Computed values

formula & space group & system & method & remark & result \\
\hline
CsCl-type AuTm & Pm$\bar{3}$m, no. 221 & - & PBEsol+SOC & - & density of states within about 0.2 eV of the Fermi level 4.596 states/eV per atom; largest spin moment on one atom 1.168 μB; largest orbital moment on one atom, in size 2.256 μB \\
W4IrRh3Ni16 & P-43m & - & MACE-MPA-0 (machine-learned potential) & - & transverse speed of sound in a polycrystal 3.285 km/s; elastic Debye temperature 477.2 K \\
hexagonal Ti$_{3}$AsSe$_{3}$(0001) & P6$_{3}$/m, no. 176 & 7.0 Å thick film & hybrid DFT (HSE06) & doubtful: this k-mesh is coarse for a metal & ionization energy 4.77 eV \\
CrFeIr2 & Pmm2 & Mn substituting for Cr, 1 in 8 & DFT (r2SCAN) & doubtful & lattice constant a 2.784 Å; lattice constant b 4.270 Å; lattice constant c 4.520 Å; mean distance from the doped site to its 12 nearest neighbours 2.680 Å; change in volume per atom 7.784 % \\
trigonal Cu$_{5}$Ni$_{2}$Co$_{3}$ & P3m1, no. 156 & - & DFT (LDA) & - & density of states within about 0.4 eV of the Fermi level 0.796 states/eV per atom; spin polarisation near the Fermi level -43.59 %; largest spin moment on one atom 1.556 μB \\
Na2BeGeSe4 & I-4 & - & AM05 & - & volume 24.3 Å³ per atom \\
monoclinic Sn$_{4}$GeSSe$_{9}$ & Cm, no. 8 & nanosheet, 2L & r²SCAN+D3(BJ) & - & mean distance to the nearest neighbour 2.634 Å; height between the outermost atoms 9.418 Å; mean spacing of the layers 6.190 Å \\
tetragonal Hf$_{3}$Ge$_{2}$ & P4/mbm, no. 127 & lithium substituting for hafnium (4-fold site), substitution level 1/18 & r²SCAN+rVV10 & - & density of states within about 0.4 eV of the Fermi level 0.529 states/eV per atom \\
tetragonal GaRh$_{5}$S$_{8}$ & I$\bar{4}$m2, no. 119 & neutral oxygen in an interstitial position, supercell size: 28 atoms & DFT (r2SCAN) & - & density of states within about 0.4 eV of the Fermi level 0.424 states/eV per atom \\
tetragonal InPd$_{9}$Mg$_{2}$ & P4/mmm, no. 123 & silver substituting for indium, substitution level 1/4 & DFT (PBEsol) & - & substitution energy 1.65 eV \\
tetragonal AgRuSrP & P4/nmm, no. 129 & - & MACE-MPA-0 (machine-learned potential) & without LO-TO splitting & highest zone-center phonon 316 cm⁻¹ \\
Y6P5As & C2/m & - & hybrid DFT (HSE06) & - & density of states within about 0.4 eV of the Fermi level 0.056 states/eV per atom \\
triclinic SnInSe$_{3}$(0 0 1) & P$\bar{1}$, no. 2 & 7.2 Å thick film & hybrid DFT (HSE06) & - & calculated band gap 2.14 eV \\
tetragonal Ag$_{2}$TaHf$_{5}$ & P$\bar{4}$m2, no. 115 & - & PET-OMAD-S (machine-learned potential) & - & bulk modulus 121 GPa \\
Pb3SSeTe & P21/m & - & WC & - & electron effective mass 0.15 electron masses \\
triclinic CaSr$_{2}$Ba$_{8}$ & P$\bar{1}$, no. 2 & neutral strontium vacancy, supercell size: 33 atoms & vdW-DF3-opt1 & - & density of states within about 0.4 eV of the Fermi level 1.599 states/eV per atom \\
Sr4PbSe5 & I4/m & (100) surface, 9.8 Å film & DFT (r2SCAN) & - & electron affinity 2.04 eV \\
tetragonal Ga$_{4}$Co$_{5}$Mn(1 1 0) & P4/mmm, no. 123 & 6.0 Å thick film & DFT (PBEsol) & - & surface energy 1.97 J/m² \\
Ag2PdSn & P-6m2 & (11-20) surface, 7.5 Å film & HLE17 & - & work function 4.94 eV \\
tetragonal ZnY$_{4}$Se$_{3}$ & I4/mmm, no. 139 & neutral yttrium vacancy (next to 5 Se and 1 Zn), supercell size: 32 atoms & DFT (PBEsol) & - & density of states within about 0.4 eV of the Fermi level 0.544 states/eV per atom \\
tetragonal Al$_{5}$P$_{4}$Sb & I$\bar{4}$, no. 82 & - & DFT (PBEsol) & without LO-TO splitting & highest zone-center phonon 425 cm⁻¹ \\
cubic Sc$_{7}$YN$_{8}$ & Fm$\bar{3}$m, no. 225 & neutral yttrium-on-scandium antisite (site 2 of 2), 32-atom supercell, referenced to the pure elements & hybrid DFT (HSE06) & - & formation energy 1.39 eV \\
cubic AgPdZrMg & F$\bar{4}$3m, no. 216 & neutral silver-on-zirconium antisite, supercell size: 32 atoms & MS-PBEl & - & density of states within about 0.4 eV of the Fermi level 0.604 states/eV per atom \\
Zr2Si & I4/mcm & Sb substituting for Zr, 1 in 16 & AM05 & - & density of states within about 0.4 eV of the Fermi level 0.550 states/eV per atom \\